* tetragonal Al<sub>2</sub>SrTe<sub>4</sub> (I422): PET-OMAD-S (machine-learned potential) formation energy -0.81 eV per atom
* HgZn4STe4 (R3m), +0.5% uniaxial strain along [1-100]: r²SCAN volume 28.0 Å³ per atom
* orthorhombic ScCa<sub>2</sub>Se<sub>3</sub> (Immm): r²SCAN calculated band gap 0.00 eV
* cubic Al<sub>3</sub>Rh (Pm-3n): PET-OMAD-S (machine-learned potential) longitudinal speed of sound in a polycrystal 6.762 km/s, transverse speed of sound in a polycrystal 3.905 km/s, elastic Debye temperature 530.2 K
* orthorhombic CdZnLi<sub>2</sub>Rb<sub>2</sub>Se<sub>4</sub> (C222): GW (G₀W₀@r²SCAN) calculated smallest direct gap 3.213 eV
* tetragonal AgSrSi (I-4m2): GGA-PBEsol lowest optical phonon at the zone centre (negative if imaginary) 80.34 cm⁻¹, resistivity from phonons at 300 K (in the basal plane) 114.3 μΩ cm, resistivity from phonons at 300 K (along c) 83.11 μΩ cm, electron-phonon coupling constant λ 0.742, electrons' mean free path at 300 K 2.621 nm
* cubic BAs, +2.25% shear deformation between [110] and [001]: PBEsol on HSE06 bands+SOC electron mobility at 300 K (mean over directions) 1189 cm²/(V s), hole mobility at 300 K (mean over directions) 4458 cm²/(V s)
* orthorhombic AlGaN<sub>2</sub> (Pmmn), +4.5% shear deformation between [010] and [001]: r²SCAN mean distance to the nearest neighbour 2.035 Å, shortest distance from Ga to its first shell of neighbours 2.060 Å, longest distance from Ga to its first shell of neighbours 2.118 Å
* rhombohedral InBiO<sub>3</sub> (R3c): HSE06 formation energy -1.38 eV per atom
* Ba2CdB2O6 (C2/m): HSE06 calculated smallest direct gap 5.047 eV
* monoclinic Au<sub>2</sub>GaScO<sub>6</sub> (P2/m): r²SCAN formation energy -1.52 eV per atom
* ZnMnSn (P4/nmm): r²SCAN (remark: not the ground state) magnetic moment 1.15 μB per atom
* orthorhombic MoYN<sub>3</sub> (Cmcm): SevenNet-l3i5 (machine-learned potential) lowest optical phonon at the zone centre (negative if imaginary) 83.11 cm⁻¹
* NaCuC2 (P4/mmm), +1% uniaxial strain along [100], other dimensions held: mBEEF calculated smallest direct gap 1.525 eV
* monoclinic SnHf<sub>2</sub>S<sub>4</sub>TeSe (Cm): r²SCAN-L (remark: doubtful: it includes the strain energy of another functional's geometry) formation energy -1.17 eV per atom
* cubic CoMn (Pm-3m), biaxial ε<sub>∥</sub> = +1.2%, (110) plane: r²SCAN density of states within about 0.2 eV of the Fermi level 0.768 states/eV per atom, mean Fermi velocity 3.545 10⁵ m/s, spin polarisation near the Fermi level 82.26 %, largest spin moment on one atom 3.104 μB, energy relative to the unstrained cell 4.009 meV/atom, mean in-plane stress, positive in tension 4.588 GPa
* orthorhombic GaCu<sub>4</sub>Lu (Cmmm): PET-OMAD-S (machine-learned potential) formation energy -0.25 eV per atom
* Hf3C2N (P-3m1): GGA-PBEsol density of states within about 0.2 eV of the Fermi level 0.160 states/eV per atom, shear modulus (Hill average) 200.8 GPa, Young's modulus (Hill average) 478.5 GPa, elastic constant C11 524.2 GPa, elastic constant C12 123.6 GPa, elastic constant C13 131.8 GPa
* orthorhombic SnGeO<sub>4</sub> (Pmmm): DD-r²SCANH calculated band gap 3.92 eV
* monoclinic WSrCd<sub>2</sub>O<sub>6</sub> (C2/m): GGA-PBEsol bulk modulus 119 GPa
* LaCuS2 (P3m1), +1.5% shear strain between [0001] and [1-100]: HSE06 calculated band gap 2.67 eV
* orthorhombic SnGeSi<sub>6</sub> (Amm2): MS2 (remark: doubtful: it includes the strain energy of another functional's geometry) formation energy 0.10 eV per atom
* orthorhombic Al<sub>2</sub>InB<sub>2</sub>N<sub>5</sub> (Imm2), -1.5% axial strain in the [001] direction: MACE-MPA-0+D3(BJ) (machine-learned potential) volume 9.1 Å³ per atom
* hexagonal AgKTe (P-6m2): GGA-PBEsol (remark: doubtful: the gap is so narrow that the bands may be inverted) hole mass (harmonic mean over directions) 0.216 m_e
* rhombohedral Cd<sub>2</sub>SSe (R3m): HSE06 calculated band gap 1.65 eV
* orthorhombic Zn<sub>2</sub>Pd<sub>2</sub>Ba (Fmmm): MACE-MPA-0 (machine-learned potential) highest zone-centre vibration of the computed cell 154.9 cm⁻¹
* PbSnSeTe (Amm2), +2% biaxial strain in the (010) plane: HSE06 calculated smallest direct gap 0.882 eV
* hexagonal Ni<sub>2</sub>B (P6<sub>3</sub>/mmc): SCAN calculated band gap 0.00 eV; vs lab value: Ni2B (I4/mcm): band gap = 0 eV (metallic, no gap)
* hexagonal W<sub>2</sub>N (P6<sub>3</sub>/mmc): r²SCAN volume 12.1 Å³ per atom
* rhombohedral Nb<sub>2</sub>Ta<sub>3</sub> (R-3m): GGA-PBEsol density of states within about 0.2 eV of the Fermi level 1.301 states/eV per atom, shear modulus (Hill average) 61.45 GPa, Young's modulus (Hill average) 167.0 GPa, elastic constant C11 276.1 GPa, elastic constant C12 156.9 GPa, elastic constant C13 156.7 GPa
* rhombohedral Sc<sub>2</sub>Te<sub>3</sub> (R-3c): optB86b-vdW formation energy -1.22 eV per atom
* monoclinic Ga<sub>2</sub>In<sub>2</sub>SeS<sub>3</sub> (Pm): HSE06 calculated band gap 1.41 eV